Task: estimate the HSE result for Tl3ErBi2Se6 (C2/m) (remark: 4f levels left out).
Answer: calculated min. direct gap 1.61 eV